Computed values

## Hf2Co2Cu (Immm)
r2SCAN + SOC results
MAE/V: 0.015 MJ/m³
MAE: 0.0036 meV per magnetic atom

## ReEuH9 (P63/mmc, hexagonal)
r2SCAN + SOC results
MAE/V: -1.54 MJ/m³
MAE: -0.93 meV per magnetic atom

## VPd3 (P63/mmc)
r2SCAN + SOC results
MAE/V: 0.57 MJ/m³
MAE: 0.21 meV per magnetic atom

## Cs2LaGdO4 (P-3m1)
r2SCAN + SOC results
MAE/V: 0.033 MJ/m³
MAE: 0.033 meV per magnetic atom

## VThB4 (Cmmm, orthorhombic)
r2SCAN + SOC results
MAE/V: 0.14 MJ/m³
MAE: 0.059 meV per magnetic atom

## Rb2CuCrS4 (Fddd)
r2SCAN + SOC results
MAE/V: 0.0056 MJ/m³
MAE: 0.0072 meV per magnetic atom

## HfCr2MnS6 (R3, rhombohedral)
r2SCAN + SOC results
MAE/V: -0.12 MJ/m³
MAE: -0.047 meV per magnetic atom

## CoMnScGe2 (I-4m2, tetragonal)
r2SCAN + SOC results
MAE/V: -0.68 MJ/m³
MAE: -0.16 meV per magnetic atom

## Ba2Fe2O5 (C2/c)
r2SCAN + SOC results
MAE/V: 0.070 MJ/m³

## Ag2Pd8Ni (C2/m, monoclinic)
r2SCAN + SOC results
MAE/V: 0.59 MJ/m³
MAE: 0.61 meV per magnetic atom
anisotropy field: 6.5 T
hardness parameter κ: 3.78
theoretical (BH)_max: 10 kJ/m³

## Mn3Sc2Si (P63/mmc, hexagonal)
r2SCAN + SOC results
MAE/V: 0.072 MJ/m³
MAE: 0.014 meV per magnetic atom
anisotropy field: 0.53 T
hardness parameter κ: 0.89
theoretical (BH)_max: 23 kJ/m³

## Fe3Sc2Ge4 (Fmmm, orthorhombic)
r2SCAN + SOC results
MAE/V: 0.28 MJ/m³
MAE: 0.082 meV per magnetic atom
anisotropy field: 1.3 T
hardness parameter κ: 1.10

## PdCo3Sc2 (P63/mmc, hexagonal)
r2SCAN + SOC results
MAE/V: 0.18 MJ/m³
MAE: 0.033 meV per magnetic atom
anisotropy field: 1.0 T
hardness parameter κ: 1.07
theoretical (BH)_max: 39 kJ/m³

## Pd9MnSc2 (P4/mmm, tetragonal)
r2SCAN + SOC results
MAE/V: 0.010 MJ/m³
MAE: 0.012 meV per magnetic atom

## Zr2Fe3Ga4 (Fmmm)
r2SCAN + SOC results
MAE/V: 0.18 MJ/m³
MAE: 0.051 meV per magnetic atom
anisotropy field: 1.0 T
hardness parameter κ: 1.08
theoretical (BH)_max: 38 kJ/m³

## V2ScGdO8 (I-4m2, tetragonal)
r2SCAN + SOC results
MAE/V: 0.13 MJ/m³
MAE: 0.12 meV per magnetic atom